DFT (PBEsol) run on tetragonal Fe1 Mn1 Sc2 Si2 [P-4m2, tetragonal] finished: atomic volume = 15.2 Å³/atom
WC run on HfTiS4 [P21/m] finished: calculated band gap = 0.50 eV
MACE-MPA-0 (machine-learned potential) run on monoclinic C5 Ta4 V1 [C2/m, monoclinic] finished: minimum optical phonon frequency ω_min at the Γ point (imaginary modes negative) = 101.4 cm-1
DFT (PBE) run on cubic Ag1 W1 [Pm-3m, cubic] finished: DOS within ~0.2 eV of EF = 1.276 states/eV per atom, average vF = 3.714 10⁵ m/s